| Crystal | System | Functional | Remark | Ground-state Bader charge of N [e] | Bader charge on N in the core-hole state, including the charge of the hole [e] |
|---|---|---|---|---|---|
| β-Si₃N₄(0001) (6.0 NH₂/nm², 6.0 NH/nm²) | surface N atom (bonded to 2 Si, and to Si of the adsorbate; 1.4 Å below the adsorbate-free surface's top heavy atom) beside the adsorbed product of the step N-H* + N-SiHCl2* → (N)2SiHCl* + HCl (earlier: SiHCl3 binds at N-H and loses Cl as HCl), at a coverage of 0.67/nm² | r²SCAN on r²SCAN+rVV10 geometries | the product may have lower forms | -2.31 | -1.72 |